Computed values

With PBEsol, we obtain for tetragonal ZrSnGe2O8 (P-42m, #111) (remark: doubtful) a hole mass (harmonic mean over directions) of 2.451 m_e.

Calculations on orthorhombic Co5Ag3 (Pmm2, #25) with PBEsol yield a formation energy of 0.4 eV/atom.

Calculations on InAl4As4Sb (I-4m2) with HSE06 yield a lattice constant a of 4.141 Å, a lattice constant c of 29.30 Å, a density of 4.258 g/cm³, a mean distance to the nearest neighbour of 2.509 Å, a shortest distance from In to its first shell of neighbours of 2.617 Å and a longest distance from In to its first shell of neighbours of 2.617 Å.

With PET-OMat-S (machine-learned potential), we obtain for La6CoSn2 (P-62m) (+1.5% biaxial strain in the (0001) plane) an energy relative to the unstrained cell of 0.771 meV/atom and a mean in-plane stress, positive in tension of 0.253 GPa.

Calculations on tetragonal Ni4BGe (P4/mmm, #123) with PET-OMat-S (machine-learned potential) yield a bulk modulus of 181 GPa.

Calculations on monoclinic NiLi2Br5 (Cm, #8) ((010) biaxial strain, ε = -0.8%) with r2SCAN yield a magnetic moment of 0.0 μB/atom.

Calculations on tetragonal NaCsBr2 (P4/nmm, #129) with PET-OMAD-S (machine-learned potential) (remark: without LO-TO splitting) yield a highest zone-center phonon of 201 cm-1.

With HSE03, we obtain for tetragonal Ga2AuPd (P4/mmm, #123) (remark: without LO-TO splitting) a highest zone-center phonon of 179 cm-1.

Calculations on Ta3Mo5 (Imm2) (+2% biaxial strain in the (100) plane) with PET-OMat-S (machine-learned potential) yield an energy relative to the unstrained cell of 16.26 meV/atom and a mean in-plane stress, positive in tension of 7.692 GPa.

Calculations on B19 PtV (uniaxial strain ε = +3.6% along [100]) with r2SCAN (remark: doubtful: the average over energy may be far from the value at the Fermi level itself, and can even change the other way) yield a density of states within about 0.2 eV of the Fermi level of 1.001 states/eV per atom.

With r2SCAN, we obtain for tetragonal InPd6V (P4/mmm, #123) a formation energy of -0.4 eV/atom.

Calculations on trigonal ZrSrP2O8 (P-3m1, #164) with WC yield a computed band gap of 3.8 eV.